Calculated properties

| crystal | symmetry | method | remark | ΔHf [eV per atom] | measured |
|---|---|---|---|---|---|
| ZrSSe | P21/m | PBE+D3(BJ) | - | -1.52 | - |
| Rb3FeO3 | C2/m | PBE+U | - | -1.60 | - |
| InLiF4 | R-3m | DFT (LDA) | doubtful: it includes the strain energy of another functional's geometry | -2.74 | - |
| Hf2PbSiO8 | Pm | DFT-PBEsol | - | -2.64 | - |
| WHfN2 | P-6 | DFT-PBEsol | doubtful: it includes the strain energy of another functional's geometry | -1.15 | - |
| GeBi2Se2Te2 | R3m | SCAN | doubtful: it includes the strain energy of another functional's geometry | -0.18 | - |
| Ir5La | P6/mmm | DFT-PBEsol | - | -0.23 | - |
| SnBi2SrO6 | R32 | MACE-MPA-0 (machine-learned potential) | - | -1.65 | - |
| NbMoS4 | P-3m1 | DFT (LDA) | doubtful: it includes the strain energy of another functional's geometry | -1.15 | - |
| Si8C3Ge5 | Pm | DFT-r2SCAN | - | 0.48 | - |
| InSn | P63/mmc | PET-MAD-S 1.6 (machine-learned potential) | - | 0.13 | - |
| Fe5Pd | P-6m2 | SevenNet-l3i5 (machine-learned potential) | - | 0.01 | - |
| In2O3 | Pnma | SevenNet-0 (machine-learned potential) | - | -1.42 | In2O3 (Ia-3): formation enthalpy = -930.9 kJ/mol (298 K) |
| GaAl2P2As | P3m1 | DFT-PBEsol | - | -0.48 | - |
| Ge7C | P3m1 | DFT-PBEsol | doubtful: it includes the strain energy of another functional's geometry | 0.35 | - |
| wurtzite InN | P63mc | PBE+D3(BJ) | - | 0.02 | formation enthalpy = -4.8 kcal/mol (298 K) |